Formula  Symmetry  System  lab value  Method  Remark  Result
Hf1 In1 Pd2  P4/mmm, #123  +1.6% (001) biaxial strain  -  DFT (LDA)  -  density of states within about 0.2 eV of the Fermi energy 0.561 states/eV per atom; average electron speed at the Fermi level 3.673 10⁵ m/s; total energy per atom referenced to zero strain 5.494 meV per atom; average in-plane normal stress (+ tensile, − compressive) 3.142 GPa
Ba2 O5 V2  P4/mmm, #123  -  -  SCAN  -  density of states within about 0.2 eV of the Fermi energy 0.439 states/eV per atom
C15 TaCr2  -  -  -  rMS-RPBEl  -  density of states within about 0.2 eV of the Fermi energy 0.932 states/eV per atom
Cr1 Mo1 V2  P4/mmm, #123  lattice parameters set to V2CrMn values  -  MS-B86bl  -  density of states within about 0.2 eV of the Fermi energy 0.650 states/eV per atom; average electron speed at the Fermi level 6.385 10⁵ m/s; maximum spin magnetic moment on a single atom 0.000 μ_B
Ir1 Li2 Mg1  I4/mmm, #139  -  -  DFT-r2SCAN  doubtful: the k-mesh, or the interpolation on it, may be too coarse  density of states within about 0.2 eV of the Fermi energy 0.467 states/eV per atom; average electron speed at the Fermi level 4.593 10⁵ m/s
Hf1 Pd1 Rh1 Zn1  I-4m2, #119  -  -  rSCAN  -  density of states within about 0.2 eV of the Fermi energy 0.301 states/eV per atom; average electron speed at the Fermi level 6.722 10⁵ m/s
Pb1 Se2 Zn1  P4/mmm, #123  -  -  N12-SX  -  density of states within about 0.2 eV of the Fermi energy 0.152 states/eV per atom; average electron speed at the Fermi level 8.450 10⁵ m/s
Bi1 Cu1  Pmma, #51  (001) plane strained biaxially by +2%, remaining dimensions unchanged  -  r2SCAN+D3(BJ)  doubtful  density of states within about 0.2 eV of the Fermi energy 0.323 states/eV per atom
Ge1 Pd1 Pt1 Si1  Pm, #6  -1% [001] uniaxial strain  -  rSCAN  -  density of states within about 0.2 eV of the Fermi energy 0.241 states/eV per atom
Ca2 Ni3 P4 Pt1  P-4m2, #115  -  -  DFT-r2SCAN  -  density of states within about 0.2 eV of the Fermi energy 0.504 states/eV per atom
Fe3 Mo5  Cmmm, #65  -  -  DFT-PBEsol  -  density of states within about 0.2 eV of the Fermi energy 0.891 states/eV per atom; spin polarization ratio near the Fermi energy 33.01 %; maximum spin magnetic moment on a single atom 1.889 μ_B
CuFeS2  P-4m2  on the lattice of CuAlS2  unstrained CuFeS2 (chalcopyrite, I-42d): ordered moment = 3.8 μB (for Fe)  MS0  -  density of states within about 0.2 eV of the Fermi energy 0.591 states/eV per atom; average electron speed at the Fermi level 2.838 10⁵ m/s; spin polarization ratio near the Fermi energy -19.77 %; maximum spin magnetic moment on a single atom 3.593 μ_B